Q: What does optB88-vdW//r2SCAN+rVV10 give for the reaction O-H* + Ge2H6 → O-GeH3* + GeH4 on methylated amorphous SiO2 as a model for SiOCH, with 2.8 Si–CH3 nm⁻² and 1.4 OH nm⁻² (1.45 nm² cell) (remark: r2SCAN+rVV10 missed its lab check on barriers; one patch of a glass that a learned potential made; the slab may have a lower form)?
A: The activation barrier (from the adsorbed state) is 2.07 eV and the transition-state energy (relative to the separated reactants) is 1.46 eV.

Q: What does LAK on r2SCAN geometries give for a Zn atom (neighbours O at 1.95, 2.00, 2.00 and 2.08 Å; nearest metal In at 2.97 Å; 2.24 Å from the defect) at an O vacancy (charge +1; the missing O was bonded to 2 In, 1 Ga and 1 Zn; nearest metals Zn at 2.2 Å, In at 2.3 Å, In at 2.3 Å, Ga at 2.5 Å and Zn at 3.3 Å) in amorphous InGaZnO4 (a-InGaZnO4) (remark: not checked against measurements; a learned potential made the glass; the structure isn't a minimum in HSE06; it may ionize in a larger cell; the isotropic part lacks core polarization; this form is never the stable one in HSE06)?
A: The isotropic ⁶⁷Zn hyperfine coupling is 23.4 MHz, the principal ⁶⁷Zn hyperfine value (smallest in size) is 18.9 MHz, the principal ⁶⁷Zn hyperfine value (middle in size) is 20.7 MHz and the principal ⁶⁷Zn hyperfine value (largest in size) is 30.6 MHz.

Q: What does r2SCAN+rVV10 give for the etch step Cl2(g) → Cl (held as an anion, near the surface but with no covalent bond to it) + Cl (on a further Si and a further Si), with the surface's Si-Si parted (the first reaction of Cl2 near the Si-Si back bond of (*Si)2SiCl2; once the site has reacted with 1 HCl) on Si(100)-(2×1), with one H on each dimer atom (1.18 nm² cell)?
A: The zero-point correction to the activation barrier (from the adsorbed state) is 0.00 eV, the zero-point correction to the transition-state energy (relative to the separated reactants) is 0.01 eV, the zero-point correction to the adsorption energy before reaction is 0.01 eV and the zero-point correction to the reaction energy (from the separated reactants to the product) is 0.04 eV.

Q: What does hybrid DFT (HSE06) give for an O atom (bonded to 3 Hf at 1.95 to 2.24 Å; 5.6 Å into the amorphous HfO2 from the interface) in a stack of non-crystalline HfO2 layer over a non-crystalline InGaZn4O7 underlayer (remark: one small model of the interface)?
A: The intrinsic-atomic-orbital (IAO) charge of O (ground state) is -0.72 e.